DFT results

GaNi4Nb (C2/m, No. 12) / r2SCAN meta-GGA / d_min(Ni–first shell) 2.522 Å / distance from nickel to the furthest atom in its first coordination sphere 2.737 Å
NiCu2Sn4 (C2/m) / r2SCAN meta-GGA / d_min(Ni–first shell) 2.541 Å / distance from nickel to the furthest atom in its first coordination sphere 2.820 Å